Computed values

| Formula | Symmetry | Method | Result |
|---|---|---|---|
| NaCuC2 | #123 | DFT-r2SCAN | volume 17.0 Å³/atom |
| AcCrRuO6 | #5 | r2SCAN+U | formation energy -2.28 eV/atom |
| BaTi3Nb4O17 | #63 | DFT-r2SCAN | density 4.86 g/cm³ |
| calcite-type AlBO3 | R-3c | DFT-r2SCAN | electron density of states mass 1.6 m_e; effective density of conduction states at 300 K 5.1e+19 per cm³; distance to the next conduction band 0.72 eV; hole mass 1.9 m_e; hole density of states mass 3.7 m_e; effective density of valence states at 300 K 1.8e+20 per cm³ |
| MgCl2·4H2O | Pbcn | r2SCAN + SOC | valence spin splitting 0.00 meV; valence spin splitting coefficient α 0.00 eV Å; conduction spin splitting 0.00 meV; conduction spin splitting coefficient α 0.00 eV Å |
| RhAg2Zn3 | #65 | DFT-r2SCAN | interband ε2 (0.5 eV) 82; interband ε2 (0.75 eV) 39; interband ε2 (1 eV) 27; interband ε2 (1.25 eV) 20; interband ε2 (1.5 eV) 15; interband ε2 (2 eV) 10 |
| Na2CaNiF6 | #14 | r2SCAN+U | mean Bader basin volume (Na) 8.4 Å³; mean Bader basin volume (Ca) 11.4 Å³; mean Bader basin volume (Ni) 8.8 Å³; mean Bader basin volume (F) 15.0 Å³ |
| Li2CdZrSe4 | #10 | DFT-HSE06 | theoretical least direct gap 1.17 eV; theoretical band gap with spin-orbit coupling 1.09 eV |